Computed values

When rhombohedral AlSiCN (R3m) (temperature: 300, grain: 20, mass of: C, mass: 14.0) is calculated with Boltzmann equation in r2SCAN, with C's mass set to 14, the directionally averaged κ_L at 300 K from the r2SCAN phonon BTE with one element's mass altered is 256.28 W/mK, the maximum directional κ_L at 300 K from the r2SCAN phonon Boltzmann transport equation with one element's mass modified is 273.85 W/mK, the r2SCAN BTE phonon thermal conductivity κ_ph in the direction of poorest heat conduction at 300 K, with one element assigned a different mass is 221.12 W/mK, the ratio of maximum to minimum directional lattice thermal conductivity at 300 K from the Boltzmann transport equation with r2SCAN and an altered atomic mass for one element is 1.24, the κ_lat (avg., isotopically pure, 300 K, r2SCAN-BTE, mass of one element modified) is 265.96 W/mK and the mean phonon Γ/ω at 300 K (r2SCAN BTE, atomic mass of one species altered) is 0.16 %.